Calculated properties

crystal  theory  remark  log_10 K (25 °C)
aqueous complexation of [Hf(OH)₂(H₂O)₆]²⁺ by HF yielding [HfF(OH)(H₂O)₅]²⁺ + 2 H₂O  LC-ωPBE-D3(BJ)/SMD//B3LYP-D4 with no outer waters  not checked against measurements, and ωB97M-V/SMD's mean absolute error on binding constants is 8.1 log units  13.7